1. InAlS3 (R3m): r2SCAN+D3(BJ) cell length a 3.743 angstrom, c lattice constant 26.91 angstrom, density ρ 3.631 g cm⁻³, mean nearest-neighbor separation 2.347 angstrom, minimum first-shell distance around In 2.517 angstrom, first-shell In bond distance (max.) 2.704 angstrom